Task: estimate the PBEsol result for a (110) film of BeAlB (about 9 Å thick).
Answer: work function φ 4.6 eV

Q: What does PBE give for the Hf$_3$TiC$_2$N$_2$(110) surface in P4mm, No. 99 (thickness t = 4.5 Å)?
A: The work function φ is 2.7 eV.

Q: What does PBEsol give for the neutral Ga vacancy (V$_{Ga}$) in a sheet of InGaSSe (36 atoms/cell) (remark: doubtful)?
A: The work function φ is 5.7 eV.

Task: estimate the PBEsol result for the MnFeGaBi(100) surface in Pmn2$_1$, No. 31 (thickness t = 4.1 Å).
Answer: work function φ 4.3 eV